Computed values

According to PET-OMAD-S (machine-learned potential), Cs₂ClBr (P4mm, No. 99) (remark: without LO-TO splitting) has a highest-frequency Γ mode without LO–TO splitting of 140 1/cm.
At the PET-OMat-S (machine-learned potential) level, CdLiBi (P4/nmm, No. 129) (remark: without LO-TO splitting) shows a highest-frequency Γ mode without LO–TO splitting of 279 1/cm.
According to PET-MAD-S 1.6 (machine-learned potential), Ag₃In₃BiSb (Pm, No. 6) (remark: without LO-TO splitting) has a highest-frequency Γ mode without LO–TO splitting of 165 1/cm.
According to SevenNet-0 (machine-learned potential), Ag₂PdSn (Pm, No. 6) (remark: without LO-TO splitting) has a highest-frequency Γ mode without LO–TO splitting of 151 1/cm.